Calculated properties

Compound & Symmetry & Functional & Remark & Result \\
\hline
hexagonal MgRh6Si4 (magnesium rhodium silicide) & No. 187 & DFT-r2SCAN & - & theoretical energy band gap 0.0 eV \\
LaCuIn3 & I4mm & PET-MAD-S 1.6 (machine-learned potential) & - & stiffness matrix element C44 37.95 GPa; Poisson's ratio from the Hill-averaged bulk and shear moduli 0.294; longitudinal acoustic velocity (polycrystalline average) 3.944 km s⁻¹; v_t (polycrystal) 2.129 km s⁻¹; Debye temperature from elastic constants 247.2 K \\
tetragonal intermetallic HfRu2Ga & No. 123 & DFT-HSE06 & - & lowest zone-centre optic mode frequency (negative when imaginary) 122.2 cm-1 \\
ZnC4H4SeS3 & P1 & DD-PBE0 & - & theoretical energy band gap 3.9 eV \\
Ga2AlBAs4 & P-42m & DFT-PBEsol & - & hole conductivity effective mass (directional harmonic mean) 0.165 m₀; polycrystalline shear modulus in the Voigt-Reuss-Hill approximation 50.87 GPa; VRH-averaged elastic modulus E 126.5 GPa; stiffness matrix element C11 134.5 GPa; stiffness matrix element C12 57.59 GPa \\
tetragonal Ti2ReB2 (titanium rhenium boride) & No. 127 & BEEF-vdW & - & average DOS within approximately ±0.2 eV of the Fermi level 0.261 states/eV per atom \\
trigonal cupric oxide (CuO) & No. 156 & DFT-r2SCAN & doubtful: a missing or small moment may come from starting with too little spin, or none & average DOS within approximately ±0.4 eV of the Fermi level 1.095 states/eV per atom \\
K2SnTaO6 & Fm-3m & DFT-PBEsol & - & lowest zone-centre optic mode frequency (negative when imaginary) 149.3 cm-1 \\